Calculated properties

amorphous InGaZnO4, O atom (of a hydroxyl; neighbours Zn at 1.93 Å (which has 4 O), Ga at 1.96 Å (6 O); H at 0.992 Å; 0.99 Å from the defect) at interstitial H (charge -1; as a hydroxyl; nearest metals Zn at 2.2 Å, Ga at 2.2 Å, Ga at 2.6 Å, Zn at 2.8 Å and In at 3.1 Å); r2SCAN meta-GGA (remark: such values missed their lab check; a learned potential made the glass; metals trap two of the electrons, and in HSE06 such forms are almost never as stable as charge +1; includes a lasting rearrangement of the glass; the sign means little, as η is near 1); ¹⁷O C_Q: -4.52 MHz; EFG asymmetry parameter η: 0.94